When Mg on Ga's site next to Sn on Ga's site in β-Ga2O3 [C2/m] (charge +1, spin 1/2, on the Ga site with 6 O at a mean 2.00 Å and the Ga site with 6 O at a mean 2.00 Å, about C1 symmetry, nucleus: O with 3 Ga at 1.85 to 1.93 Å, 2.76 Å from the atom with the most spin) is calculated with HSE06, the ¹⁷O principal hyperfine coupling constant (smallest in magnitude) is 0.78 MHz, the ¹⁷O principal hyperfine coupling constant (middle by magnitude) is 0.95 MHz, the ¹⁷O A-tensor eigenvalue of largest magnitude is -17.1 MHz and the core-polarisation term of the isotropic ¹⁷O HFCC is 4.72 MHz.
When Sc on Hf's site next to interstitial H in HfZrO4 [Pc] (polar orthorhombic phase, Hf and Zr in alternate (001) planes, charge +1, spin 1/2, about C1 symmetry, nucleus: O with 1 Hf at 2.03 Å, 1 Sc at 2.11 Å and 1 Zr at 2.16 Å, 2.65 Å from the atom with the most spin) is calculated with HSE06, the ¹⁷O principal hyperfine coupling constant (smallest in magnitude) is 0.30 MHz, the ¹⁷O principal hyperfine coupling constant (middle by magnitude) is 0.54 MHz, the ¹⁷O A-tensor eigenvalue of largest magnitude is -27.7 MHz and the core-polarisation term of the isotropic ¹⁷O HFCC is 7.79 MHz.
We ran HSE06 on a B-for-Si substitution next to a N-for-O substitution in hafnon (hafnium orthosilicate) (charge +3, spin 1/2, about C1 symmetry, nucleus: O with 1 N at 1.17 Å and 2 Hf at 2.43 to 2.59 Å, 1.17 Å from the atom with the most spin) and found that its ¹⁷O principal hyperfine coupling constant (smallest in magnitude) is 27.0 MHz, its ¹⁷O principal hyperfine coupling constant (middle by magnitude) is 40.7 MHz, its ¹⁷O A-tensor eigenvalue of largest magnitude is -102 MHz and its core-polarisation term of the isotropic ¹⁷O HFCC is 31.3 MHz.
When Ir on Al's site in alpha-Al2O3 [R-3c] (charge +2, spin 1, about C1 symmetry, nucleus: O with 3 Al at 1.91 to 2.12 Å and 1 Ir at 1.96 Å, 1.96 Å from the atom with the most spin) is calculated with HSE06, the ¹⁷O principal hyperfine coupling constant (smallest in magnitude) is 1.69 MHz, the ¹⁷O principal hyperfine coupling constant (middle by magnitude) is 2.82 MHz, the ¹⁷O A-tensor eigenvalue of largest magnitude is -16.6 MHz and the core-polarisation term of the isotropic ¹⁷O HFCC is 4.10 MHz.